Computed values

| Compound | Space group | Functional | DOS at EF [per eV per atom] |
|---|---|---|---|
| SrPt2AlSi | No. 119 | r2SCAN meta-GGA | 0.45 |
| TiBi | No. 194 | r2SCAN meta-GGA | 0.72 |
| ZrTaGa | No. 129 | r2SCAN meta-GGA | 0.78 |
| La6Co13Pb | No. 140 | r2SCAN meta-GGA | 0.63 |
| Au5GeBi | No. 123 | r2SCAN meta-GGA | 0.43 |
| YScAg4 | No. 123 | r2SCAN meta-GGA | 0.39 |
| La2PtTe | No. 160 | r²SCAN+rVV10 | 0.29 |
| CaYNi4Si4 | No. 123 | r2SCAN meta-GGA | 0.53 |